Computed values

RPBE//rev-vdW-DF2 predicts that adsorbed N<sub>2</sub>H<sub>4</sub> on Mo(110) (cyclopentadienyl precoverage 1.7 nm⁻²) (A = 1.75 nm²) (remark: the same calculation in rev-vdW-DF2 missed its lab check on clean surfaces; the clean surface's cell may differ in width) has a shift in adsorption energy vs. the clean surface (positive if weaker) of 0.43 eV.
optB88-vdW//rev-vdW-DF2 predicts that RuO<sub>4</sub> adsorbed on Ru(0001) with an H precoverage of 11.8 nm⁻² (cell cross-section 1.02 nm^2) (remark: the same calculation in rev-vdW-DF2 missed its lab check on clean surfaces; it may split as it lands; an adsorbed state may be short-lived; a ligand has nearly left the adsorbed molecule) has a shift in adsorption energy vs. the clean surface (positive if weaker) of 1.20 eV.